Simulation summary

HSE06 gives Rb2P2S6 [#71] a calculated least direct gap of 2.76 eV.
HSE06 gives CaGeP2 [#122] a calculated least direct gap of 2.32 eV.
HSE06 gives Rb2LiVO4 [#36] a calculated least direct gap of 5.69 eV.
r2SCAN gives PdPtS2 [#84] a calculated least direct gap of 0.16 eV.